Simulation summary

When NaInSe2 (P-3m1) (-1% biaxial strain in the (0001) plane) is calculated with PET-OMat-S (machine-learned potential), the elastic strain energy is 1.443 meV atom⁻¹ and the average in-plane stress (tensile positive) is -0.935 GPa.